Calculated properties

VPd3Ni2SiGe2 (No. 6), -1.2% biaxial strain in the (001) plane | PBEsol | first-shell Pd bond distance (max.): 3.212 Å | lattice strain perpendicular to the (001) planes: 1.748 %
PdCrO2 (No. 12), -0.75% biaxial strain in the (010) plane | PBE | first-shell Pd bond distance (max.): 2.013 Å | lattice strain perpendicular to the (010) planes: 0.640 %
Ti3CoPd2Ge3 (No. 38) | PBE | first-shell Pd bond distance (max.): 3.098 Å
Co2PtPd (No. 47), +1.5% biaxial strain in the (001) plane | PBEsol | first-shell Pd bond distance (max.): 2.679 Å | lattice strain perpendicular to the (001) planes: -0.903 %
Pt3PdSi4 (No. 26), -1% uniaxial strain along [100] | PBEsol | first-shell Pd bond distance (max.): 2.896 Å | mean strain normal to the load axis: 0.360 %
PdAg5Sn2 (No. 25), +1% biaxial strain in the (100) plane | PBE | first-shell Pd bond distance (max.): 3.063 Å | lattice strain perpendicular to the (100) planes: -0.904 %
Zr2Pd5Zn5 (No. 8), +0.8% biaxial strain in the (001) plane | PBE | first-shell Pd bond distance (max.): 3.242 Å | lattice strain perpendicular to the (001) planes: -1.004 %
PtPdAu2 (No. 10), +0.75% uniaxial strain along [100] | PBEsol | first-shell Pd bond distance (max.): 2.831 Å | mean strain normal to the load axis: -0.272 %
MnFe2Pd4Pt5 (No. 25) | PBEsol | first-shell Pd bond distance (max.): 2.744 Å
Cu2PdSn (No. 11), +1% biaxial strain in the (001) plane | r2SCAN | first-shell Pd bond distance (max.): 2.901 Å | lattice strain perpendicular to the (001) planes: -1.134 %
FePtPdNi (No. 47), -2.4% biaxial strain in the (001) plane | PBE | first-shell Pd bond distance (max.): 2.731 Å | lattice strain perpendicular to the (001) planes: 2.674 %
PtPd2NiGe4 (Pm), -0.5% biaxial strain in the (001) plane | PBE | first-shell Pd bond distance (max.): 3.001 Å | lattice strain perpendicular to the (001) planes: 0.581 %
Ti2TaPd3Ge3 (No. 38), +3% biaxial strain in the (100) plane | r2SCAN | first-shell Pd bond distance (max.): 3.169 Å | lattice strain perpendicular to the (100) planes: -3.669 %
PdNiGe2 (No. 31), +1.2% biaxial strain in the (001) plane | PBE | first-shell Pd bond distance (max.): 2.988 Å | lattice strain perpendicular to the (001) planes: -1.364 %
Fe2CoPdNi4 (No. 12), -1.5% uniaxial strain along [010] | PBE | first-shell Pd bond distance (max.): 2.575 Å | mean strain normal to the load axis: 0.589 %
Ba2PdO3 (No. 71) | r2SCAN | first-shell Pd bond distance (max.): 2.060 Å
PdNiSi2 (No. 4), +1% biaxial strain in the (010) plane | PBE | first-shell Pd bond distance (max.): 3.039 Å | lattice strain perpendicular to the (010) planes: -1.654 %
PtPdSi2 (No. 31), -3% uniaxial strain along [100] | r2SCAN | first-shell Pd bond distance (max.): 2.919 Å | mean strain normal to the load axis: 1.173 %
PdNi3 (Cmmm), -3.6% biaxial strain in the (100) plane | PBEsol | first-shell Pd bond distance (max.): 2.632 Å | lattice strain perpendicular to the (100) planes: 3.860 %
Pd2Ni2SiGe3 (No. 6), -2% biaxial strain in the (001) plane | PBEsol | first-shell Pd bond distance (max.): 2.915 Å | lattice strain perpendicular to the (001) planes: 2.406 %
CoPdGe2 (No. 31) | PBEsol | first-shell Pd bond distance (max.): 2.915 Å
Pt3PdGeSi3 (No. 6), +0.5% biaxial strain in the (010) plane | r2SCAN | first-shell Pd bond distance (max.): 3.005 Å | lattice strain perpendicular to the (010) planes: -0.565 %
Co6Pd (No. 12), -1.2% biaxial strain in the (001) plane | PBEsol | first-shell Pd bond distance (max.): 2.562 Å | lattice strain perpendicular to the (001) planes: 1.272 %
HfZrPdPtSi2 (Pmc21), +0.8% biaxial strain in the (010) plane | PBEsol | first-shell Pd bond distance (max.): 3.089 Å | lattice strain perpendicular to the (010) planes: -0.553 %